DFT results

Compound  Case  Method  Remark  CBM depth below vacuum [eV]
BiPTa2O4S4  two-dimensional (2D) nanosheet  LAK  doubtful  3.7
Pt2Hf2Se3S5  two-dimensional (2D) nanosheet  DFT-PBEsol  -  4.8
MoTe2  two-dimensional (2D) nanosheet  DFT-PBEsol  -  3.0
MoW3Se6Te2  sheet, +2% uniaxial strain in its plane, at right angles to a shortest lattice vector  HSE06@PBE  doubtful  3.1
ReVS4  two-dimensional (2D) nanosheet, with the lattice vectors of MoReS4  PBEsol+SOC  -  4.9
BSb  two-dimensional (2D) nanosheet  r2SCAN+D3(BJ)  -  4.2
CrOCl  two-dimensional (2D) nanosheet, in-plane εxx = εyy = +1.6%  RPBE+U  -  5.3
ScSnSbTe4  sheet  DFT (LDA)  doubtful  4.0
Bi2SnTe4  two-dimensional (2D) nanosheet  r2SCAN+SOC  -  5.0
PbCl2  sheet  PBE0@PBE  -  3.6
Mo4Se7S  sheet, -1% biaxial strain in its plane  DFT-PBE  doubtful  3.6
Ge2S3Se  two-dimensional (2D) nanosheet  DFT-r2SCAN  doubtful  5.6
Ge2NCl  two-dimensional (2D) nanosheet, in-plane εxx = εyy = -1%  HSE06@PBE  -  3.9
Sn2HfSe6  two-dimensional (2D) nanosheet  optB88-vdW  -  6.2
PtSnS3Se  two-dimensional (2D) nanosheet  PBE0@PBE  doubtful  4.5
Cd2AsI  two-dimensional (2D) nanosheet  rSCAN  -  3.8
WSeTe  sheet  HSE06@PBE  -  3.3
MoWS2Se2  two-dimensional (2D) nanosheet, in-plane εxx = εyy = +1.6%  PBE+rVV10L  doubtful  4.0
WSSe  two-dimensional (2D) nanosheet, in-plane εxx = εyy = -1%  r2SCAN+SOC  doubtful  3.4
SnZrS4  two-dimensional (2D) nanosheet  DFT-PBE  -  6.2
HgPbSe2  two-dimensional (2D) nanosheet, in-plane εxx = εyy = +1.5%  DFT (LDA)  doubtful  5.7
SnSe  two-dimensional (2D) nanosheet  DFT-PBEsol  -  3.5
CdSnSSe  two-dimensional (2D) nanosheet  DFT-HSE06  doubtful  3.3
GeSnSe4  two-dimensional (2D) nanosheet, in-plane εxx = εyy = +1.6%  PBE0@PBE  -  5.2